amorphous InGaZnO₄ quenched at 270 K/ps, O atom (bonded to 2 In, 1 Ga and 1 Zn; 3.48 Å from the defect) at interstitial H (charge +1; as a hydroxyl; nearest metals In at 2.7 Å, Zn at 2.8 Å, In at 2.8 Å, In at 3.1 Å and In at 3.1 Å)
functional: r2SCAN
remark: such values missed their lab check; a learned potential made the glass; includes a lasting rearrangement of the glass
quadrupole coupling C_Q of ¹⁷O: -2.97 MHz
field-gradient asymmetry η: 0.48